Simulation summary

AgC2N3 in Cmcm by HSE06+D3 (remark: without LO-TO splitting) -> maximum zone-center phonon frequency (no LO-TO splitting) 2486 cm-1
Ni2Ge in P6_3/mmc, +1% biaxial strain in the (11-20) plane, other dimensions held by hybrid DFT (HSE06) (remark: without LO-TO splitting) -> maximum zone-center phonon frequency (no LO-TO splitting) 290 cm-1
CdPb3S3Se in R3m by DFT-PBEsol (remark: without LO-TO splitting) -> maximum zone-center phonon frequency (no LO-TO splitting) 274 cm-1
SrAgO2 in C2/m by DFT (r2SCAN) (remark: without LO-TO splitting) -> maximum zone-center phonon frequency (no LO-TO splitting) 515 cm-1
TaMo7 in Im-3m by MACE-MPA-0 (machine-learned potential) (remark: without LO-TO splitting) -> maximum zone-center phonon frequency (no LO-TO splitting) 237 cm-1
Cs2TlVSe4 in I-42m, -0.75% uniaxial strain along [110] by DFT (r2SCAN) (remark: without LO-TO splitting) -> maximum zone-center phonon frequency (no LO-TO splitting) 380 cm-1
NaLiCuPS4 in I-4, +1.6% biaxial strain in the (001) plane, other dimensions held by r2SCAN+D3(BJ) (remark: without LO-TO splitting) -> maximum zone-center phonon frequency (no LO-TO splitting) 521 cm-1
ZnGeS2 in P3m1, on the lattice of ZnGeSe2 by rev-vdW-DF2 (remark: without LO-TO splitting) -> maximum zone-center phonon frequency (no LO-TO splitting) 282 cm-1
CaTeO4 in P2/c by PET-OMat-S (machine-learned potential) (remark: without LO-TO splitting) -> maximum zone-center phonon frequency (no LO-TO splitting) 758 cm-1
MoNi2Ga in P4/mmm by MACE-MPA-0 (machine-learned potential) (remark: without LO-TO splitting) -> maximum zone-center phonon frequency (no LO-TO splitting) 229 cm-1
Ti3CoIr2Al6 in Cmmm, at 15 GPa by PET-OMAD-S (machine-learned potential) (remark: without LO-TO splitting) -> maximum zone-center phonon frequency (no LO-TO splitting) 403 cm-1
Cd2HgZnSe4 in R3m by DFT-PBEsol (remark: without LO-TO splitting) -> maximum zone-center phonon frequency (no LO-TO splitting) 218 cm-1
Ba2V3O9 in P2_1, +0.5% biaxial strain in the (001) plane by DFT-PBEsol (remark: without LO-TO splitting) -> maximum zone-center phonon frequency (no LO-TO splitting) 911 cm-1
BSe in R-3m by rev-vdW-DF2 (remark: without LO-TO splitting) -> maximum zone-center phonon frequency (no LO-TO splitting) 1027 cm-1
CaIn2Se4 in I422 by DFT (LDA) (remark: without LO-TO splitting) -> maximum zone-center phonon frequency (no LO-TO splitting) 249 cm-1
Cu2CrS4 in P-42m, -2% biaxial strain in the (001) plane by DFT (LDA) (remark: without LO-TO splitting) -> maximum zone-center phonon frequency (no LO-TO splitting) 501 cm-1
YLiSe2 in P-3m1 by DFT-PBEsol (remark: without LO-TO splitting) -> maximum zone-center phonon frequency (no LO-TO splitting) 340 cm-1
Ga3AlPAs3 in Pmm2, +0.75% uniaxial strain along [010] by DFT-PBEsol (remark: without LO-TO splitting) -> maximum zone-center phonon frequency (no LO-TO splitting) 412 cm-1
AlBr2 in C2/m, on the lattice of GaBr2 by PBEsol+D4 (remark: doubtful: it relaxed to a cell whose proportions differ from the given one's by over 8%; without LO-TO splitting) -> maximum zone-center phonon frequency (no LO-TO splitting) 472 cm-1
HfPtNiIn in F-43m by hybrid DFT (HSE06) (remark: without LO-TO splitting) -> maximum zone-center phonon frequency (no LO-TO splitting) 160 cm-1
Nb2PtAl3 in P6_3/mmc by PET-OMat-S (machine-learned potential) (remark: without LO-TO splitting) -> maximum zone-center phonon frequency (no LO-TO splitting) 516 cm-1
Li3AgSn2O6 in P2_1 by SevenNet-0 (machine-learned potential) (remark: without LO-TO splitting) -> maximum zone-center phonon frequency (no LO-TO splitting) 644 cm-1
Ca2SrCl6 in P-62m by DFT-PBEsol (remark: without LO-TO splitting) -> maximum zone-center phonon frequency (no LO-TO splitting) 246 cm-1
PtCl3I in C2/m, +2.4% biaxial strain in the (001) plane by r2SCAN+D3(BJ) (remark: doubtful: this method may have relaxed the cell to another structure than the given one; without LO-TO splitting) -> maximum zone-center phonon frequency (no LO-TO splitting) 331 cm-1